First-principles data

With GGA-PBE, we obtain for NiPt (No. 187) a total magnetic moment per atom of 0.54 μ_B/atom. In the lab, NiPt (disordered, Fm-3m) shows a saturation moment per atom of 0.25 μB (disordered, vibrating sample magnetometer).